MoSeTe, two-dimensional structure, under an in-plane biaxial strain of +3% by Stillinger-Weber (force field) (remark: without LO-TO splitting) → highest-frequency Γ mode without LO–TO splitting 380 cm-1
CoH$_3$Pb (Cmcm) by DFT (LDA) (remark: without LO-TO splitting) → highest-frequency Γ mode without LO–TO splitting 1989 cm-1
SeSn, two-dimensional structure, under an in-plane biaxial strain of +1.5% by DFT-PBE (remark: without LO-TO splitting) → highest-frequency Γ mode without LO–TO splitting 197 cm-1
ZnFe2Se4 (Fd-3m) by MACE-MPA-0 (machine-learned potential) (remark: without LO-TO splitting) → highest-frequency Γ mode without LO–TO splitting 245 cm-1